{"formula": "tetragonal Ca4MgZn3", "sg": "I4/mmm, No. 139", "xc": "MACE-MPA-0 (machine-learned potential)", "elastic stiffness c44 [GPa]": 22.99, "highest Gamma-point phonon wavenumber of the calculated cell [cm-1]": 201.1, "Poisson's ratio (Voigt–Reuss–Hill average)": 0.229, "polycrystalline longitudinal sound velocity [km/s]": 4.151, "transverse wave speed cT in a polycrystalline solid [km/s]": 2.461, "ΘD (elastic) [K]": 272.3}
{"formula": "tetragonal Fe5Pt2PdNi2", "sg": "P4mm, No. 99", "xc": "PET-OMat-S (machine-learned potential)", "elastic stiffness c44 [GPa]": 130.0, "Poisson's ratio (Voigt–Reuss–Hill average)": 0.251}
{"formula": "tetragonal LiRaAgAs2", "sg": "I-4m2, No. 119", "xc": "PET-MAD-S 1.6 (machine-learned potential)", "elastic stiffness c44 [GPa]": 33.85, "Poisson's ratio (Voigt–Reuss–Hill average)": 0.258, "polycrystalline longitudinal sound velocity [km/s]": 3.631, "transverse wave speed cT in a polycrystalline solid [km/s]": 2.072, "ΘD (elastic) [K]": 237.9}
{"formula": "hexagonal Ti4SnN2O", "sg": "P-6m2, No. 187", "xc": "SevenNet-l3i5 (machine-learned potential)", "elastic stiffness c44 [GPa]": 58.85, "Poisson's ratio (Voigt–Reuss–Hill average)": 0.324, "polycrystalline longitudinal sound velocity [km/s]": 6.864, "transverse wave speed cT in a polycrystalline solid [km/s]": 3.504, "ΘD (elastic) [K]": 504.3}
{"formula": "tetragonal Pd2AuZn", "sg": "P4/mmm, No. 123", "xc": "SevenNet-l3i5 (machine-learned potential)", "elastic stiffness c44 [GPa]": 65.60, "Poisson's ratio (Voigt–Reuss–Hill average)": 0.371, "polycrystalline longitudinal sound velocity [km/s]": 4.019, "transverse wave speed cT in a polycrystalline solid [km/s]": 1.822, "ΘD (elastic) [K]": 244.5}
{"formula": "tetragonal ScPd5Ag2", "sg": "I4/mmm, No. 139", "xc": "MACE-MPA-0 (machine-learned potential)", "elastic stiffness c44 [GPa]": 61.02, "Poisson's ratio (Voigt–Reuss–Hill average)": 0.338, "polycrystalline longitudinal sound velocity [km/s]": 4.178, "transverse wave speed cT in a polycrystalline solid [km/s]": 2.066, "ΘD (elastic) [K]": 271.3}
{"formula": "Sc3Rh4Cu", "sg": "R-3m", "xc": "PET-OMat-S (machine-learned potential)", "elastic stiffness c44 [GPa]": 40.65, "Poisson's ratio (Voigt–Reuss–Hill average)": 0.348, "polycrystalline longitudinal sound velocity [km/s]": 5.010, "transverse wave speed cT in a polycrystalline solid [km/s]": 2.418, "ΘD (elastic) [K]": 322.4}
{"formula": "Cs2InCl5", "sg": "I4mm", "xc": "HSE", "elastic stiffness c44 [GPa]": 4.14, "Poisson's ratio (Voigt–Reuss–Hill average)": 0.323, "polycrystalline longitudinal sound velocity [km/s]": 2.087, "transverse wave speed cT in a polycrystalline solid [km/s]": 1.066, "ΘD (elastic) [K]": 105.8}
{"formula": "tetragonal MnFeHfSi2", "sg": "I-4m2, No. 119", "xc": "SevenNet-l3i5 (machine-learned potential)", "elastic stiffness c44 [GPa]": 65.99, "Poisson's ratio (Voigt–Reuss–Hill average)": 0.343, "polycrystalline longitudinal sound velocity [km/s]": 5.328, "transverse wave speed cT in a polycrystalline solid [km/s]": 2.603, "ΘD (elastic) [K]": 360.9}
{"formula": "tetragonal Sn4BiTe5", "sg": "I4/m, No. 87", "xc": "PET-MAD-S 1.6 (machine-learned potential)", "elastic stiffness c44 [GPa]": 6.36, "Poisson's ratio (Voigt–Reuss–Hill average)": 0.311}
{"formula": "ZnInAsSe", "sg": "R3m", "xc": "GGA-PBEsol", "elastic stiffness c44 [GPa]": 22.75, "Poisson's ratio (Voigt–Reuss–Hill average)": 0.304, "polycrystalline longitudinal sound velocity [km/s]": 4.113, "transverse wave speed cT in a polycrystalline solid [km/s]": 2.181, "ΘD (elastic) [K]": 246.8}
{"formula": "tetragonal LaTiSb2", "sg": "P4/nmm, No. 129", "xc": "PET-MAD-S 1.6 (machine-learned potential)", "elastic stiffness c44 [GPa]": 38.66, "Poisson's ratio (Voigt–Reuss–Hill average)": 0.290, "polycrystalline longitudinal sound velocity [km/s]": 4.060, "transverse wave speed cT in a polycrystalline solid [km/s]": 2.207, "ΘD (elastic) [K]": 244.7}